With HSE06 hybrid DFT, we obtain for oxygen vacancy (V_O) close to the interface between amorphous Y2O3 and amorphous SiO2 (a-SiO2 side, 3.0 Å from interface 1, site with 2 Si nearest neighbors) (remark: one site in one model; a metastable level; this method missed its lab check) a +1/0 trap level above the valence band edge of amorphous Y2O3 of 0.56 eV, a trap depth below the conduction band of amorphous Y2O3, +1/0 transition of 4.59 eV, a +1/0 trap level above the valence band edge of amorphous SiO2 of 1.98 eV and a trap depth below the conduction band of amorphous SiO2, +1/0 transition of 5.49 eV.